{"compound": "ZrSn2S4Se2", "space_group": "Cm, No. 8", "system": "+0.8% [010] uniaxial strain", "method": "TASK", "theoretical minimum direct band gap [eV]": 1.808}